Calculated properties

At the r2SCAN+rVV10 level, WOCl4 adsorbed on a full inhibitor layer of (dimethylamino)trimethylsilane (bound by SiMe3(NMe2) + H* → SiC3H9* + C2H7N; 2.7 per nm²) on a-Al2O3 with a surface OH coverage of 7.2 per nm² (lateral cell area: 1.11 nm²) (remark: one patch of a glass that a learned potential made; the slab has a lower form) shows a shortest adsorbate–surface Cl–H distance (Cl of the adsorbate, H of the surface) of 2.33 Å, a Δz of the precursor's W from the undisturbed layer's top heavy atom, positive above it of 0.3 Å and a net Bader charge of the adsorbed molecule of -0.03 e.